First-principles data

r²SCAN run on reduced-density amorphous InGaZnO4 (ρ = 4.75 g cm⁻³), Ga atom (neighbours O at 1.82, 1.86, 1.87 and 1.89 Å; nearest metal In at 2.96 Å; 2.83 Å from the defect) at interstitial H (charge +1; as a hydroxyl; nearest metals In at 2.6 Å, In at 2.6 Å, Ga at 2.8 Å, Zn at 3.4 Å and In at 3.5 Å) (remark: not checked against measurements; a learned potential made the glass; without the cell's charged background, about 0.2 eV higher per unit of positive charge; with the core hole its sign may differ) finished: initial-state Ga 1s binding-energy shift (relative to its element's mean in the defect-free film) = 0.20 eV, initial-state Ga 1s binding-energy shift (relative to the same atom without the defect) = 0.22 eV